Computed values

Ti2N (P42/mnm), Fe migration by the interstitial mechanism | r2SCAN (remark: not checked against measurements) | migration barrier E_m (∥ [001]) 0.31 eV | upper limit on the migration energy for diffusion in all three dimensions 2.19 eV | solution energy at the highest saddle point, relative to bulk Fe 4.13 eV
MoC (molybdenum monocarbide) (P-6m2), Cr diffusion by exchange with a vacancy, Mo-site substitutional–vacancy pair, vacancy also on the Mo site | PBEsol on r2SCAN geometries (remark: not checked against measurements; activation energies built on it missed their lab check) | in-plane migration barrier, (001) plane 3.17 eV | upper limit on the migration energy for diffusion in all three dimensions 3.50 eV | E_saddle,max (solute hops) − E_min (solute–vacancy pair) 2.90 eV
ZrSi2 (zirconium disilicide) (Cmcm), Al diffusion by exchange with a vacancy, replacing Si, paired with a vacancy on the Si sublattice, axis lengths c < a < b | optB86b-vdW on r2SCAN geometries (remark: not checked against measurements; activation energies built on it missed their lab check) | migration barrier E_m (∥ [001]) 1.12 eV | upper estimate of the hopping barrier for two-dimensional migration within the (010) plane 1.13 eV | upper limit on the migration energy for diffusion in all three dimensions 1.99 eV | E_saddle,max (solute hops) − E_min (solute–vacancy pair) 0.83 eV
diffusion of the pair of substitutional Cl and a vacancy on Si sites along the coincidence interface of Si-terminated CoSi2(111) with β-Si3N4(0001), surface cell ratio 4:1, misorientation 0°, ε1 = -1.2% and ε2 = -1.2% in Si3N4 | RPBE (remark: the same calculation in r2SCAN missed its lab check; an idealized interface; depends on the coverage, as the cell is narrow) | ΔE_m ([-101]) 2.33 eV | ΔE_m ([1-21]) 2.33 eV | migration barrier along the easiest direction, referenced to bulk 0.72 eV | migration barrier in the easiest direction minus the bulk's, plus the segregation energy -0.74 eV